Formula & System & Method & Electron affinity χ [eV] \\
\hline
Rb3HCl2 & (11-20) film, about 9 Å thick ({110} on the underlying cubic axes), with Cs for the outermost Rb & HSE & 0.78 \\